InGaZnO4 (amorphous, low density, 5.24 g/cm³), O atom (bonded to 1 In, 1 Ga and 1 Zn at 1.85 to 2.11 Å), pristine, quenched model 2 by r2SCAN (remark: such values missed their lab check; a learned potential made the glass) => quadrupole coupling C_Q of ¹⁷O 6.47 MHz, field-gradient asymmetry η 0.66